Simulation summary

interstitial O in amorphous InGaZnO4 of low density (5.24 g/cm³) (at a site where it rests at charge 0 as a peroxide ion, with O bonded to Zn at 1.96 Å, Zn at 2.10 Å, In at 2.23 Å, and O bonded to Zn at 2.01 Å, In at 2.32 Å) was studied in HSE06 (relaxed in HSE06) (remark: a learned potential made the glass; not checked against measurements, and a related check on crystals missed; one site in one model), where its (0/1−) CTL below the CBM equals 0.66 eV, its (1−/2−) CTL below the CBM equals 1.35 eV, its (0/2−) CTL above the VBM equals 1.73 eV, its (0/1−) CTL above the VBM equals 2.07 eV and its (1−/2−) CTL above the VBM equals 1.38 eV.